{"compound": "the second intermediate in the aqueous cleavage of the Si-Ge bond of Si(OH)3-GeH3 (a cluster model of SiGe) by water (helped by NH3)", "system": "3 further explicit waters, etchant at 1 mol/L, associative path; at this point: adduct", "method": "B3LYP-D4/C-PCM", "Si–Ge_LG distance (LG: leaving group) [Å]": 2.415}
{"compound": "the second intermediate in the aqueous oxidation of the Si-Ge bond of Si(OH)-Ge at a corner of a ten-atom cage cut from silicon and capped with H, as on a (111) face, with Si elsewhere (a cluster model of SiGe) by H2O2", "system": "3 further explicit waters, etchant at 1 mol/L, multistep oxidation; at this point: adduct", "method": "B3LYP-D4/C-PCM", "Si–Ge_LG distance (LG: leaving group) [Å]": 2.530}